DFT results

compound & space group & system & method & computed E$_{gap}$ [eV] \\
\hline
tetragonal GeSi$_{4}$Sn & No. 119 & shear strain of +1.2% between the [110] and [001] directions & PBE0 & 1.5 \\
monoclinic Ag$_{2}$Au & No. 12 & - & HISS & 0.0 \\
rhombohedral CGeSi$_{6}$ & No. 160 & +2.4% uniaxial deformation along [1$\bar{1}$00], cell otherwise fixed & GFN1-xTB (tight binding) & 0.0 \\
orthorhombic F$_{5}$N$_{2}$Sb & No. 71 & - & HSE06+D3(BJ) & 6.7 \\